DFT results

r2SCAN+rVV10 on rescaled rev-vdW-DF2 geometries gives subsurface N migration toward the (10-11) surface of Ru (the most weakly bound atom of an adsorbed layer of 4.5 N atoms/nm² (3 per cell), with the others left on the surface, from its most stable site 2.15 to 4.3 Å deep to that up to 2.15 Å deep) (remark: not checked against measurements; not the effective barrier, as the route passes a lower minimum that would trap the atom) a transition-state energy relative to the initial state, excluding zero-point energy of 1.25 eV. BEEF-vdW on rescaled rev-vdW-DF2 geometries predicts that O out-diffusion at the Mo/Si-terminated tetragonal MoSi2(110) surface (the most weakly bound atom of an adsorbed layer of 9.3 O atoms/nm² (5 per cell), with the others left on the surface, from its most stable site up to 2.15 Å deep to that on the surface) (remark: not checked against measurements; metastable, as a structure with a displaced host atom lies lower; a whole plane shifted sideways, so it may depend on the slab's size; the highest saddle may be that of a move along the surface; the saddle leads to a state with a displaced host atom; the saddle leads to a state with another adatom moved; not the effective barrier, as the route passes a lower minimum that would trap the atom) has a transition-state energy relative to the initial state, excluding zero-point energy of 0.14 eV. BEEF-vdW on rescaled rev-vdW-DF2 geometries predicts that inward hopping of C at the W (100) facet (1.2 C atoms/nm², from its most stable site up to 2.15 Å deep to that 2.15 to 4.3 Å deep) (remark: not checked against measurements; not the effective barrier, as the route passes a lower minimum that would trap the atom) has a transition-state energy relative to the initial state, excluding zero-point energy of 2.67 eV. rev-vdW-DF2 gives outward migration of H at the Si-terminated (021) surface of C49-TiSi2 (axes a < c < b, the most weakly bound atom of an adsorbed layer of 9.8 H atoms/nm² (8 per cell), with the others left on the surface, from its most stable site up to 2.37 Å deep to that on the surface) (remark: not checked against measurements; the real surface would probably be partly covered by its own adatoms; metastable, as a structure with another adatom moved lies lower; not the effective barrier, as the route passes a lower minimum that would trap the atom) a transition-state energy relative to the initial state, excluding zero-point energy of 0.05 eV. r2SCAN+rVV10 on rescaled rev-vdW-DF2 geometries predicts that near-surface diffusion of N away from the bulk in Ni/Si-terminated NiSi(010) (axes b < a < c, 1.7 N atoms/nm², from its most stable site 2.15 to 4.3 Å deep to that up to 2.15 Å deep) (remark: not checked against measurements; run without spin, though it may be magnetic; the saddle leads to a state with a displaced host atom; not the effective barrier, as the route passes a lower minimum that would trap the atom) has a transition-state energy relative to the initial state, excluding zero-point energy of 0.53 eV. BEEF-vdW on rescaled rev-vdW-DF2 geometries gives outward diffusion of Si at the Al-terminated γ-TiAl(110) surface (indices of the four-atom cell, 1.5 Si atoms/nm², from its most stable site up to 2.15 Å deep to that on the surface) (remark: not checked against measurements; a whole plane shifted sideways, so it may depend on the slab's size; metastable, as a structure with a displaced host atom lies over 1 eV lower; a lower route may have been missed; the saddle leads to a state with a displaced host atom; not the effective barrier, as the route passes a lower minimum that would trap the atom) a transition-state energy relative to the initial state, excluding zero-point energy of 0.00 eV. r2SCAN+rVV10 on rescaled rev-vdW-DF2 geometries gives inward migration of P at the CoSi2(111) surface with Si termination (2.0 P atoms/nm², from its most stable site up to 2.58 Å deep to that 2.58 to 5.16 Å deep) (remark: not checked against measurements; the thin clean slab is slightly more stable with its upper planes slid; metastable, as a structure with a displaced host atom lies over 1 eV lower; a whole plane shifted sideways, so it may depend on the slab's size; a lower minimum on the outer side makes the barrier from there higher; the saddle leads to a state with a displaced host atom; not the effective barrier, as the route passes a lower minimum that would trap the atom) a transition-state energy relative to the initial state, excluding zero-point energy of 0.67 eV. r2SCAN+rVV10 on rescaled rev-vdW-DF2 geometries predicts that inward hopping of N at the Mo (110) facet (the most weakly bound atom of an adsorbed layer of 10.7 N atoms/nm² (6 per cell), with the others left on the surface, from its most stable site on the surface to that up to 2.15 Å deep) (remark: not checked against measurements; the saddle leads to a state with another adatom moved; not the effective barrier, as the route passes a lower minimum that would trap the atom) has a transition-state energy relative to the initial state, excluding zero-point energy of 1.47 eV.